When ZnTe (space group F-43m) (in shear on (111) along [11-2], other stresses relaxed) is calculated with r²SCAN, the volume strain εV under 1.4% applied shear strain is 0.0 %, the volume strain εV under 3.5% applied shear strain is -0.1 %, the volume strain εV under 7% applied shear strain is -0.1 %, the volume strain εV under 10.5% applied shear strain is -0.2 %, the volume strain εV under 14% applied shear strain is -0.5 % and the volume strain εV under 17.5% applied shear strain is -0.8 %.
When an O atom (bonded to 1 In, 2 Ga and 1 Zn; 3.46 Å from the defect) at interstitial H (charge +1; as a hydroxyl; nearest metals In at 2.6 Å, Zn at 2.7 Å, In at 2.8 Å, Zn at 2.9 Å and In at 3.0 Å) in amorphous InGaZnO_x (In/Ga/Zn molar ratio 1/2/1) is calculated with LAK on r²SCAN geometries (remark: such values missed their lab check; a learned potential made the glass; the sign means little, as η is near 1), the ¹⁷O C_Q is 2.55 MHz.
We ran r²SCAN+rVV10 on a single Ir adatom at a type-A step edge (square microfacet) of Ag(111) (remark: this method missed its lab check on metal adatoms; one such structure, met by chance) and found that its E_ads relative to the isolated atom, incorporated or surface-restructured configuration is -5.289 eV.
When the recoil ejection of HfF(OH) from the surface of amorphous HfO2 with 6.7 OH per nm², then modified (added HF: 1.7 per nm²) (center-of-mass impulse on HfF(OH) along the outward normal, with its Hf atom 2.06 Å below the highest atom and 4 Hf-O bonds to the substrate, cell area 1.19 nm², T = 0 K) is calculated with r²SCAN (remark: not checked against measurements; a learned potential made the glass), the unrelaxed removal energy of neutral HfF(OH) (all atoms fixed) is 15.92 eV.
When the As–Cl complex (As_Si–Cl_C) in 4H-SiC (on the hexagonal site of Si and the quasi-cubic site of C, magnetic moment 0 μB at charge +2 and 1 μB at charge +1, metastable configuration at charge +1) is calculated with DD-r²SCAN (remark: other motions may carry the capture; the carrier moves to other atoms on the way, and a lower barrier may exist; such barriers missed their lab check, and real ones can be far lower), the Marcus barrier height for electron trapping at the defect with charge +2 is 0.06 eV.
When the gas-phase silylation CrO2Cl2 + SiHCl3 → CrO2(SiCl3)Cl + HCl is calculated with ωB97M-V//ωB97X-D3(BJ) (remark: not checked against measurements; a species has a lower, rearranged form), the 298 K reaction enthalpy is 31.3 kJ/mol, the Gibbs free energy of reaction at 100 °C and 1 bar is 35.0 kJ/mol, the Gibbs free energy of reaction at 200 °C and 1 bar is 37.0 kJ/mol, the Gibbs free energy of reaction at 300 °C and 1 bar is 39.1 kJ/mol and the Gibbs free energy of reaction at 400 °C and 1 bar is 41.2 kJ/mol.
When a Fe dopant on an Y site in rhombohedral YOF (space group R-3m) is calculated with r²SCAN with HSE06 band edges (remark: a charge may not be stable; the carriers may be the host's own; this method missed its lab check), the minimum stable charge state is -3 e.
When the band of the Hf-O stretch of OH bonded to Hf and Ti (mixed with the Hf-O stretch of O bonded to Hf and Ti; skeletal bend at Ti bonded to three Cl and two O; one mode per cell) at the reacting site after the step Hf-O-H* + TiCl4 → Hf-O-TiCl3* + HCl (earlier: HfCl4 binds at O-H and loses Cl as HCl, then H2O replaces the grafted group's Cl with OH, releasing HCl (three times)) on hydroxylated α-cristobalite SiO2(101) (single silanols, 4.9 OH/nm²) (supercell cross-section 1.6 nm²) is calculated with rev-vdW-DF2 (remark: not checked against measurements; the product may have lower forms), the IR band intensity per simulation cell (electric field along the surface normal) is 4.6 km/mol.
When a Zn atom (bonded to 4 O; to 5 O without the defect; 2.35 Å from the defect) at interstitial H (charge +1; as a hydroxyl; nearest metals Zn at 2.3 Å, In at 2.5 Å, In at 2.6 Å, In at 2.8 Å and In at 2.9 Å) in amorphous In-Zn-O with In:Zn = 1:2 is calculated with r²SCAN (remark: such values missed their lab check; a learned potential made the glass), the ⁶⁷Zn quadrupole coupling constant (C_Q) is 18.8 MHz and the asymmetry ηQ of the quadrupole coupling tensor is 0.09.
We ran HSE06 on the B–Zr complex (B_Al–Zr_Al) in 2H-AlN (charge -1, spin 1, about Cs symmetry, nucleus: B with 3 N at 1.45 to 1.54 Å, part of the defect, 2.98 Å from the atom with the most spin) (remark: sensitive to the k-mesh; in a test radical the isotropic part was over 25% off the all-electron value) and found that its boron-11 hyperfine tensor eigenvalue closest to zero is 20.8 MHz, its ¹¹B principal hyperfine component A2 (intermediate in magnitude) is 20.8 MHz, its ¹¹B hyperfine tensor eigenvalue of largest magnitude is 25.4 MHz and its core-polarization correction to the ¹¹B Fermi-contact hyperfine coupling is -0.58 MHz.
We ran DD-PBE0 on HSE06 geometries on the Nb–F complex (Nb_Zr–F_i) in m-ZrO2 (charge -1, spin 1/2, about C1 symmetry, nucleus: Nb with 7 O at 1.97 to 2.39 Å, part of the defect and with the most spin) (remark: not checked against measurements; the sign means little, as η is near 1) and found that its ⁹³Nb quadrupole coupling constant e²Qq/h is -73.2 MHz.
When zinc blende ZnO doped with In on 12.5% of cation sites, charge-compensated by cation vacancies on 6.25% of cation sites (0 GPa, Zn39In6O48 quasirandom supercell, single configuration) is calculated with HSE06 on r²SCAN+rVV10 geometries (remark: not checked against measurements), the ΔEv relative to wurtzite (anion alignment) is 0.07 eV and the conduction band minimum relative to that of the wurtzite phase, anion-aligned is -0.19 eV.